Q: What does RPBE//rev-vdW-DF2 give for COOH on the (211) surface of iridium precovered with 12.8 fluorine atoms per nm² (cell cross-section 1.09 nm^2) (remark: the same calculation in rev-vdW-DF2 missed its lab check on clean surfaces)?
A: The formation energy (against H2O(g), CH4(g) and H2(g)) is 2.11 eV and the change in adsorption energy from the clean surface (positive if weaker) is 0.78 eV.

Task: estimate the HISS result for hydrogen at an interstitial site near the junction of orthorhombic-phase HfO₂(100) and amorphous SiO₂ (0.9 Å into the amorphous SiO2 from interface 1, bonded to 1 O at charge +1, bonded to 1 Si at charge -1, Fermi level at the VBM of orthorhombic HfO2, against H2 molecules) (remark: one site in one model; the H stays a proton, with its electrons on the stack's own atoms; not checked against measurements).
Answer: formation energy (charge 0) 2.10 eV

Task: estimate the rev-vdW-DF2 result for the CH₃CH(CH₃)NC(CH)NCH(CH₃)CH₃ adsorbate on the Co/Si-terminated CoSi₂(110) facet (remark: this method missed its lab check).
Answer: formation energy (against CH4(g), NH3(g) and H2(g)) 5.84 eV

Task: estimate the RPBE//rev-vdW-DF2 result for CHOH adsorbed on the (101̄5) face of ruthenium with an existing adlayer of 1.8 acac/nm² (1.69 nm² cell, acac: acetylacetonate) (remark: the same calculation in rev-vdW-DF2 missed its lab check on clean surfaces).
Answer: formation energy (against CH4(g), H2O(g) and H2(g)) 1.56 eV

Task: estimate the HISS result for near-interface Sn_Ga in an a-HfO₂/a-InGaZnO₄ stack (6.2 Å into the amorphous InGaZnO4 from interface 1, at a site bonded to 4 O, Fermi level at the VBM of amorphous InGaZnO4, against grey Sn and α-Ga) (remark: one site in one model; a hybrid's energy for a metal is a doubtful reference; not checked against measurements).
Answer: formation energy (charge +1) -1.50 eV

Task: estimate the r2SCAN result for a neutral aluminum-site vacancy in platinum dialuminide (PtAl₂) (space group #225) (chemical potentials bounded by the elemental phases or spontaneous vacancy formation, competing compounds not considered) (remark: not checked against measurements).
Answer: formation energy (Pt-rich) 1.02 eV and formation energy (Al-rich) 2.47 eV

Task: estimate the r2SCAN result for a Ga vacancy near the SiO₂/GaN(11̄00) interface (3.4 Å into the GaN from interface 2, at a site bonded to 4 N, Fermi level at the VBM of GaN, against α-Ga) (remark: one site in one model; not checked against measurements).
Answer: formation energy (charge 0) 7.45 eV, formation energy (charge -1) 8.51 eV, formation energy (charge -2) 9.98 eV and formation energy (charge -3) 12.01 eV

Q: What does optB88-vdW//rev-vdW-DF2 give for COH/Rh(100) (remark: the same calculation in rev-vdW-DF2 missed its lab check)?
A: The formation energy (against CH4(g), H2O(g) and H2(g)) is 0.82 eV.

Task: estimate the r2SCAN+rVV10//rev-vdW-DF2 result for Mo(NH₃)I₂ adsorbed on the Mo/N-terminated (001) surface of β-Mo₂N (remark: the same calculation in rev-vdW-DF2 missed its lab check; some starts fell apart, so it may be short-lived).
Answer: formation energy (against Mo(s), HI(g), NH3(g) and H2(g)) -4.73 eV

Task: estimate the r2SCAN result for near-interface N_O in the SiO₂/Si₃N₄ system (5.2 Å into the amorphous SiO2 from interface 2, at a site bonded to 2 Si, Fermi level at the VBM of amorphous Si3N4, against N2 molecules and O2 molecules) (remark: one site in one model; not converged with the cell's size; not checked against measurements).
Answer: formation energy (charge -1) 5.41 eV

Q: What does rev-vdW-DF2 give for Hf(CpH)(NH2)Cl adsorbed on Hf/N-terminated HfN(100) (remark: this method missed its lab check)?
A: The formation energy (against Hf(s), CH4(g), HCl(g), NH3(g) and H2(g)) is 0.38 eV.

Q: What does HSE06 give for Cl on O's site in amorphous In-Zn oxide (In:Zn = 1:2) (at an O site originally bonded to Zn at 1.96 Å, Zn at 2.03 Å, In at 2.06 Å, In at 2.46 Å, Fermi level at the conduction band minimum, against ½Cl2 and ½O2) (remark: a learned potential made the glass; not checked against measurements; one site in one model; includes a lasting rearrangement of the glass)?
A: The formation energy (charge +1) is 0.88 eV.

Q: What does HISS give for interstitial O atom in the vicinity of the a-Al₂O₃/a-InGaZn₄O₇ interface (6.7 Å into the amorphous InGaZn4O7 from interface 1, bonded to 2 O at charge +2, bonded to 1 Ga + 1 In + 2 Zn at charge -2, Fermi level at the VBM of amorphous InGaZn4O7, against O2 molecules) (remark: one site in one model; not checked against measurements)?
A: The formation energy (charge +2) is -1.95 eV, the formation energy (charge +1) is -0.65 eV, the formation energy (charge 0) is 0.54 eV, the formation energy (charge -1) is 3.11 eV and the formation energy (charge -2) is 4.65 eV.

Q: What does HISS give for an interstitial H atom close to the interface of amorphous HfO₂ with single-layer MoS₂ (0.4 Å into the monolayer MoS2 from interface 2, bonded to 1 O at charge +1, bonded to 1 Hf at charge -1, Fermi level at the VBM of monolayer MoS2, against H2 molecules) (remark: one site in one model; not checked against measurements)?
A: The formation energy (charge +1) is -2.99 eV, the formation energy (charge 0) is 1.41 eV and the formation energy (charge -1) is 3.46 eV.

Task: estimate the HISS result for hydrogen at an interstitial site near the junction of orthorhombic-phase HfO₂(100) and amorphous Al₂O₃ (3.6 Å into the amorphous Al2O3 from interface 1, bonded to 1 O at charge +1, bonded to 2 Al at charge -1, Fermi level at the VBM of orthorhombic HfO2, against H2 molecules) (remark: one site in one model; not checked against measurements).
Answer: formation energy (charge 0) 2.62 eV and formation energy (charge -1) 5.65 eV

Q: What does HSE06 (relaxed in HSE06) give for the N dopant at the O site of amorphous In-Zn-O with cation ratio In:Zn = 1:5 (for EF at the conduction band minimum and ½N₂ and ½O₂ reservoirs, at the oxygen site formerly bound to zinc at 2.08 and 2.08 Å and indium at 2.20 and 2.31 Å) (remark: a learned potential made the glass; not checked against measurements, and a related check on crystals missed; one site in one model; includes a lasting rearrangement of the glass)?
A: The formation energy (charge +1) is 5.07 eV.

Q: What does HSE06 give for La on Si's site near the interface of SiO2 on the polar faces of 4H-SiC (3.0 Å into the amorphous SiO2 from interface 2, the C face, (000-1), of 4H-SiC against SiO2, at a site bonded to 1 C + 3 O, Fermi level at the VBM of 4H-SiC, against double hcp La and Si) (remark: one site in one model; includes a wider rearrangement of the stack; a hybrid's energy for a metal is a doubtful reference; not checked against measurements)?
A: The formation energy (charge -1) is 3.55 eV.

Q: What does HSE06 give for an O vacancy near the interface of Al2O3 on In-terminated InP(001) (5.8 Å into the amorphous Al2O3 from interface 2, the lower cation-terminated (001) face of InP against Al2O3, at a site bonded to 3 Al, Fermi level at the VBM of InP, against O2 molecules) (remark: one site in one model; a nearby site is lower; a lower state of another sort isn't counted; not converged with the cell's size; a lower structure may be missing; not checked against measurements)?
A: The formation energy (charge +2) is 4.09 eV.

Q: What does r2SCAN give for substitutional N on the O site near the interface of Al₂O₃ on Al₀.₂₅Ga₀.₇₅N(0001) (1.7 Å into the amorphous Al2O3 from interface 2, the N face, (000-1), of Al0.25Ga0.75N against Al2O3, at a site bonded to 3 Al, Fermi level at the VBM of Al0.25Ga0.75N, against N2 molecules and O2 molecules) (remark: one site in one model; includes a wider rearrangement of the stack; not converged with the cell's size; not checked against measurements)?
A: The formation energy (charge +2) is 4.95 eV.

Q: What does HSE06 give for an O vacancy with one H inside, in amorphous InGeO (cation ratio In:Ge = 5:1) (mean over 7 sites with 4 In around the site, Fermi level at the conduction band minimum, against ½O2 and ½H2) (remark: a learned potential made the glass; not checked against measurements)?
A: The formation energy (charge +1) is 2.78 eV.

Task: estimate the RPBE//rev-vdW-DF2 result for SiH₃SiH₂SiH₂ on Mo₃Si(110) with Si termination and an Br precoverage of 7.4 per nm² (cell cross-section 1.35 nm^2) (remark: the same calculation in rev-vdW-DF2 missed its lab check on clean surfaces).
Answer: formation energy (against SiH4(g) and H2(g)) 1.52 eV

Task: estimate the optB88-vdW//rev-vdW-DF2 result for CH3CHOH adsorbed on Mo(110) precovered with 1.7 PhEt per nm² (1.75 nm² cell, PhEt: ethylbenzene) (remark: the same calculation in rev-vdW-DF2 missed its lab check on clean surfaces; the search may have missed a lower arrangement of the layer).
Answer: formation energy (against CH4(g), H2O(g) and H2(g)) 1.17 eV

Task: estimate the HSE06 (relaxed in HSE06) result for molecular N₂ trapped interstitially in an amorphous In/Ga/Zn oxide, In:Ga:Zn = 2:1:2 (at a void-edge site hosting molecular N₂ at q = 0, neither N coordinated to a metal, EF = EC, N₂ gas reference) (remark: a learned potential made the glass; not checked against measurements; without dispersion; one site in one model; includes a lasting rearrangement of the glass).
Answer: formation energy (charge 0) 1.66 eV

Task: estimate the r2SCAN+rVV10//rev-vdW-DF2 result for Ta(NH3)Cp(CO)4 adsorbed on N-terminated ε-TaN(10-11) (remark: the same calculation in rev-vdW-DF2 missed its lab check).
Answer: formation energy (against Ta(s), CH4(g), H2O(g), NH3(g) and H2(g)) 9.77 eV

Q: What does HISS give for interstitial hydrogen close to the interface of Al₂O₃ with the (0001) face of 4H-SiC (4.6 Å into the amorphous Al2O3 from interface 2, the C face, (000-1), of 4H-SiC against Al2O3, bonded to 1 O at charge +1, bonded to 1 O at charge -1, Fermi level at the VBM of 4H-SiC, against H2 molecules) (remark: one site in one model; includes a wider rearrangement of the stack; involves a charge that breaks a bond of the interface's own; the H stays a proton, with its electrons on the stack's own atoms; its depth differs with its charge; not checked against measurements)?
A: The formation energy (charge -1) is 1.10 eV.

Task: estimate the HISS result for interstitial O in the near-interface region of the Al₂O₃/Ga-terminated GaAs(001) system (8.1 Å into the GaAs from interface 2, the lower cation-terminated (001) face of GaAs against Al2O3, bonded to 1 As + 1 Ga at charge 0, bonded to 4 Ga at charge -2, Fermi level at the VBM of GaAs, against O2 molecules) (remark: one site in one model; not checked against measurements).
Answer: formation energy (charge 0) -0.93 eV, formation energy (charge -1) 1.77 eV and formation energy (charge -2) 2.09 eV

Task: estimate the RPBE//rev-vdW-DF2 result for Ru(tmm)(CO)2 adsorbed on Al/Ru-terminated RuAl(110) (tmm: trimethylenemethane) (remark: the same calculation in rev-vdW-DF2 missed its lab check).
Answer: formation energy (against Ru(s), CH4(g), H2O(g) and H2(g)) 7.81 eV

Q: What does r2SCAN give for Zn on Si's site near the interface of pseudomorphic Si0.75Ge0.25 on Si(001) (2.0 Å into the Si from interface 1, at a site bonded to 4 Si, Fermi level at the VBM of Si0.75Ge0.25, against hcp Zn and Si) (remark: one site in one model; a charge may be bound only by the small cell; not checked against measurements)?
A: The formation energy (charge +1) is 2.18 eV.

Task: estimate the HSE06 result for an O vacancy with one H inside, in amorphous SnZnO (cation ratio Sn:Zn = 1:1) (site average, EF at the conduction-band edge, referenced to ½O₂ and ½H₂) (remark: a learned potential made the glass; not checked against measurements; some of its traps are shallow in r2SCAN, and may ionise in a larger cell).
Answer: formation energy (charge -1) 4.05 eV

Task: estimate the r2SCAN+rVV10//rev-vdW-DF2 result for ZrCpCl adsorbed on Al-terminated D023-ZrAl3(110) (remark: the same calculation in rev-vdW-DF2 missed its lab check).
Answer: formation energy (against Zr(s), CH4(g), HCl(g) and H2(g)) 2.11 eV

Task: estimate the HSE06 result for near-interface Si_Al in an a-Al₂O₃/a-SiO₂ stack (1.7 Å into the amorphous Al2O3 from interface 2, at a site bonded to 4 O, Fermi level at the VBM of amorphous Al2O3, against Si and fcc Al) (remark: one site in one model; a hybrid's energy for a metal is a doubtful reference; not checked against measurements).
Answer: formation energy (charge 0) 3.07 eV

Q: What does HSE06 give for near-interface Mg_Hf in an a-HfO₂/a-InGaZn₄O₇ stack (located 0.7 Å from interface 1 within amorphous HfO₂, 5 O nearest neighbours, EF at VBM(a-InGaZn₄O₇), μ referenced to hcp Mg, hcp Hf) (remark: one site in one model; not converged with the cell's size; a hybrid's energy for a metal is a doubtful reference; not checked against measurements)?
A: The formation energy (charge +2) is 2.76 eV and the formation energy (charge -2) is 9.14 eV.